Calculated properties

* Ti4C3O in R-3m, neutral N interstitial defect (N_i), calculated in a cell of 32 atoms: r²SCAN density of states within about 0.4 eV of the Fermi level 0.314 states/eV per atom